Computed values

| crystal | symmetry | method | formation energy from the elements [eV/atom] |
|---|---|---|---|
| MgZn2HgTe4 | I-4 | DFT (r2SCAN) | -0.59 |